Computed values

(0001) InMo3Se3 surface [P63/m], d_slab = 11.1 Å | DFT-LDA | work function Φ: 4.7 eV